Calculated properties

compound  symmetry  case  functional  remark  smallest-magnitude principal value of the ⁴⁷Ti hyperfine tensor [MHz]  principal titanium-47 hyperfine parameter of intermediate magnitude [MHz]  principal value of A(⁴⁷Ti) with the largest magnitude [MHz]  a_iso^core(⁴⁷Ti) [MHz]
rutile titanium dioxide  -  Ta atom occupying a Ti lattice site (TaTi), charge 0, spin 1/2, about C2v symmetry, nucleus: Ti with 6 O at 2.00 to 2.03 Å, with the most spin  hybrid DFT (HSE06)  hardly checked against measurements for such a metal; the defect's images may have set the spin's place; much of the isotropic part may be the PAW potential's error; the orbital term is left out, and may be large  10.2  21.4  54.9  47.1
beta-gallium(III) oxide  -  Ti atom occupying a Ga lattice site (TiGa), charge 0, spin 1/2, on the Ga site with 6 O at a mean 2.00 Å, about Cs symmetry, nucleus: Ti with 6 O at 1.96 to 2.14 Å, part of the defect and with the most spin  hybrid DFT (HSE06)  transition-metal guests' couplings missed their lab check; much of the isotropic part may be the PAW potential's error; the orbital term is left out, and may be large  17.5  28.4  75.1  60.8
tetragonal SrTiO3  I4/mcm  Cr on Ti's site, charge +1, spin 1/2, about C1 symmetry, nucleus: Ti with 6 O at 1.83 to 2.09 Å, 3.94 Å from the atom with the most spin  hybrid DFT (HSE06)  hardly checked against measurements for such a metal; some of the distortion may be the host's own  0.59  0.71  0.72  0.05